{"compound": "GdS2", "space_group": "P21/c", "method": "r²SCAN+rVV10", "largest atomic moment [μB]": 6.97, "magnetisation [T]": 0.00, "lead of parallel spins over the best other order [meV per magnetic atom]": -3}